Computed values

Task: estimate the r²SCAN, harmonic result for MgAl2GeN4 (Pmn21).
Answer: lowest Γ-point optical phonon frequency (r2SCAN, negative if imaginary) 180 cm^-1, highest Γ-point phonon frequency without LO-TO splitting (r2SCAN) 802 cm^-1, lowest cell-doubling phonon frequency (r2SCAN, negative if imaginary) 136 cm^-1, max. imag. phonon freq. (r2SCAN, listed as negative, 0 if none) 0 cm^-1, phonon cutoff frequency from r2SCAN 878 cm^-1 and mode-averaged phonon frequency ω<sub>avg</sub> from the r2SCAN meta-GGA 489 cm^-1

Q: What does r²SCAN give for a Br interstitial (Br<sub>i</sub>) in monoclinic Zr<sub>5</sub>O<sub>2</sub>N (#15) (remark: with the framework broken)?
A: The interstitial bromine binding energy is -2.08 eV.

Q: What does r²SCAN give for the (111) surface of triclinic YAg<sub>8</sub>Ga<sub>7</sub>O<sub>16</sub> (#1) (remark: may be polar)?
A: The surface formation energy is 0.92 J m-2.

Task: estimate the HSE06 result for orthorhombic Yb<sub>3</sub>B<sub>5</sub>O<sub>12</sub> (#53) (remark: the magnetic order is undecided).
Answer: net magnetization 0.15 μB per atom

Q: What does GGA-PBEsol give for IrO3 (R-3c)?
A: The B<sub>0</sub> is 122 GPa.

Q: What does r²SCAN give for monoclinic ordered KTe<sub>0.5</sub>S<sub>1.5</sub> (#14)?
A: The calculated band gap is 2.67 eV.

Q: What does a search for hops corrected in HSE06 (with a learned potential, which alone relaxed some or all structures) give for V3MoO6 (R3) (ion: Cu, by: interstitial, directions: 1)?
A: The copper interstitial migration energy along the most favorable pathway (HSE06) is 2.758 eV.

Task: estimate the r²SCAN result for the (111) surface of orthorhombic Ti<sub>2</sub>GaSi<sub>3</sub> (#38).
Answer: surface formation energy 1.76 J m-2

Q: What does the study of a defect (r²SCAN, against HSE06's band edges) give for Fe on In's site in zinc-blende InP (F-43m)?
A: The defect formation energy E<sub>f</sub> (E<sub>F</sub> at midgap, most favorable chemical potentials) is 1.52 eV.

Q: What does derived from HSE06+D3, and from the study of doping limits (r²SCAN, against HSE06's band edges) give for chalcopyrite copper aluminum disulfide?
A: The doping-limit window width is 1.94 eV.

Task: estimate the r²SCAN+rVV10 result for cubic LaPd<sub>3</sub>Se<sub>4</sub> (#223).
Answer: density 7.35 g/cc, E<sub>hull</sub> (compound itself excluded from the hull) -1 meV atom⁻¹, cohesive energy (E<sub>coh</sub>) 4.53 eV/atom and total DOS at the Fermi energy 0.41 per eV per atom

Task: estimate the r²SCAN result for hexagonal NeV<sub>8</sub>N<sub>8</sub> (#187) (ISPIN = 1).
Answer: V/N 8.8 Å^3/atom

Q: What does r²SCAN give for the (001) surface of CsZn4As3 (P4/mmm)?
A: The surface formation energy is 0.27 J m-2.

Q: What does r²SCAN give for the (11-20) surface of Ba8La15RhO32 (R-3m) (remark: may be polar)?
A: The surface formation energy is 0.93 J m-2.

Q: What does r²SCAN+rVV10 give for MnAsSe4 (C2/m)?
A: The V/N is 22.2 Å^3/atom.

Q: What does r²SCAN+rVV10 give for the (10-11) surface of Na2Ba2Mg15 (R-3m)?
A: The work function is 3.25 eV.

Q: What does HSE06 give for tetragonal sulfuryl fluoride (SO<sub>2</sub>F<sub>2</sub>) (#92)?
A: The calculated band gap is 8.34 eV.

Task: estimate the r²SCAN result for tetragonal SrInAlTe<sub>4</sub> (#125).
Answer: density 4.90 g/cc, E<sub>hull</sub> (compound itself excluded from the hull) -5 meV atom⁻¹ and cohesive energy (E<sub>coh</sub>) 3.38 eV/atom

Task: estimate the r²SCANh result for triclinic Ag<sub>16</sub>ZrSi<sub>7</sub>S<sub>24</sub> (#1).
Answer: calculated SOC-corrected band gap 2.36 eV, density 4.41 g/cc and E<sub>hull</sub> (compound itself excluded from the hull) 27 meV atom⁻¹

Task: estimate the r²SCAN result for ZnSnO2 (C2/m).
Answer: V/N 15.3 Å^3/atom

Q: What does r²SCAN+rVV10 give for the (001) surface of tetragonal La<sub>2</sub>SbTe<sub>3</sub> (#129)?
A: The surface formation energy is 0.51 J m-2.

Q: What does r²SCAN give for tetragonal PaCu<sub>2</sub>Ga<sub>2</sub> (#129)?
A: The density is 9.96 g/cc, the E<sub>hull</sub> (compound itself excluded from the hull) is -14 meV atom⁻¹, the cohesive energy (E<sub>coh</sub>) is 4.28 eV/atom and the total DOS at the Fermi energy is 0.56 per eV per atom.

Task: estimate the r²SCAN result for Sc3GaO (Pm-3m).
Answer: G 74 GPa and Young's modulus of elasticity 182 GPa

Q: What does r²SCAN+D4 give for the (100) surface of monoclinic Bi<sub>2</sub>OSe<sub>2</sub> (#12)?
A: The ionization energy is 5.29 eV.

Task: estimate the r²SCANh result for monoclinic Bi<sub>4</sub>SnSi<sub>5</sub>O<sub>18</sub> (#6).
Answer: calculated band gap 4.63 eV

Task: estimate the r²SCAN result for triclinic Ti<sub>7</sub>Nb<sub>8</sub>SnC<sub>16</sub> (#2).
Answer: G 194 GPa and Young's modulus of elasticity 472 GPa

Task: estimate the DD-RSH-CAM result for orthorhombic aluminum tetraoxycarbide (Al<sub>4</sub>CO<sub>4</sub>) (#36).
Answer: calculated band gap 6.74 eV

Task: estimate the r²SCAN result for the (010) surface of Cu2SiSeS2 (Imm2).
Answer: surface formation energy 0.38 J m-2

Q: What does HSE06 give for monoclinic RaBe(AsO<sub>4</sub>)F (#9)?
A: The calculated band gap is 6.45 eV.

Task: estimate the r²SCAN result for monoclinic NaBi<sub>5</sub>Nb<sub>4</sub>O<sub>18</sub> (#8).
Answer: V/N 13.6 Å^3/atom

Q: What does r²SCAN+rVV10 give for orthorhombic Cu<sub>2</sub>SnSeS<sub>2</sub> (#36)?
A: The calculated band gap is 0.00 eV.

Task: estimate the r²SCAN result for the (311) surface of cubic YMgFe<sub>4</sub> (#216).
Answer: surface formation energy 1.59 J m-2